- TiB (space group Pnma): LDA density of states within about 0.2 eV of the Fermi level 0.503 states/eV per atom
- H4MgZnO4 (space group C2/m), +0.75% uniaxial strain along [010]: PBE+D3(BJ) (remark: without LO-TO splitting) highest zone-center phonon frequency 3706 cm⁻¹
- CuMgMn4O8 (space group F-43m): GGA-PBE (remark: doubtful: it includes the strain energy of another functional's geometry) formation energy -1.79 eV per atom
- C49-TiSi$_2$, (001) biaxial strain, ε = +1.5%: GGA-PBEsol longest distance from Si to its first shell of neighbours 3.138 Å, strain normal to the (001) plane -0.784 %